DFT results

Sm2O2Te (space group I4/mmm) by r²SCAN -> gravimetric heat capacity at constant volume (298 K) 0.235 J/g·K
AlCr3VS8 (aluminum chromium vanadium sulfide) (space group R3m) by r²SCAN -> gravimetric heat capacity at constant volume (298 K) 0.573 J/g·K
Rb2MnBr4 (rubidium manganese bromide) (space group I4/mmm) by r2SCAN+U+rVV10 -> gravimetric heat capacity at constant volume (298 K) 0.314 J/g·K
Sc2(SeO3)2(SeO4) (space group P21/c) by r²SCAN -> gravimetric heat capacity at constant volume (298 K) 0.565 J/g·K